When C diffusion along the Σ5 (001) twist GB in fcc Ir is calculated with DFT (PBEsol) (remark: the same calculation in r2SCAN missed its lab check), the energy of the substitutional C above the most stable state of C there is 0.61 eV and the energy of the interstitial C above the most stable state of C there is 0.00 eV.